Crystal & System & Method & Remark & Result \\
\hline
a-InZnO (In:Zn = 1:3) & O atom (bonded to 4 Zn; 2.90 Å from the defect) at an O vacancy (charge 0; the missing O was bonded to 1 In and 3 Zn; nearest metals Zn at 1.6 Å, Zn at 1.8 Å, Zn at 1.8 Å, In at 2.6 Å and Zn at 3.1 Å) & HSE06 on r2SCAN geometries & such values missed their lab check; a learned potential made the glass & quadrupole coupling C_Q of ¹⁷O 0.90 MHz \\
a-InGaZnO (In:Ga:Zn = 2:3:1) & O atom (bonded to 2 In and 2 Ga at 1.86 to 2.47 Å), quenched structure 8, no defects & r²SCAN & such values missed their lab check; a learned potential made the glass & quadrupole coupling C_Q of ¹⁷O -3.09 MHz; field-gradient asymmetry η 0.55 \\
amorphous In-Ga-Zn oxide (In:Ga:Zn = 2:1:3) & O atom (bonded to 1 In and 3 Zn; to 1 In and 2 Zn without the defect; 2.95 Å from the defect) at interstitial H (charge -1; as H on metal; nearest metals Zn at 1.7 Å, Zn at 1.7 Å, Zn at 2.6 Å, Zn at 2.7 Å and Zn at 3.0 Å) & LAK on r2SCAN geometries & such values missed their lab check; a learned potential made the glass; usually not the lowest form at this charge; includes a lasting rearrangement of the glass & quadrupole coupling C_Q of ¹⁷O 2.04 MHz \\
a-InGaO (In:Ga = 2:1) & O atom (bonded to 2 In and 1 Ga; 3.58 Å from the defect) at an O vacancy (charge +2; the missing O was bonded to 2 In and 1 Ga; nearest metals Ga at 2.0 Å, In at 2.3 Å, In at 2.6 Å, Ga at 2.9 Å and Ga at 3.7 Å) & LAK on r2SCAN geometries & such values missed their lab check; a learned potential made the glass & quadrupole coupling C_Q of ¹⁷O 3.65 MHz \\